| Compound | Theory | Remark | ΔE_elec of reaction [eV] | Gibbs free energy change at 200 °C for gaseous reactants and products each at 1 bar [eV] | Gibbs free energy change at 300 °C for gaseous reactants and products each at 1 bar [eV] | Gibbs free energy change at 400 °C for gaseous reactants and products each at 1 bar [eV] |
|---|---|---|---|---|---|---|
| reaction 2 MoOCl4(g) + 9/4 (CH3)3CNH2(g) → Mo2N(s) + CH3C(CH2)CH3(g) + 5/4 CH3C(CH2)NH2(g) + 3/4 CO2(g) + 1/2 CO(g) + 8 HCl(g) | rev-vdW-DF2 | this method missed its lab check, putting depositions too far uphill | 5.66 | -0.18 | -1.20 | -2.22 |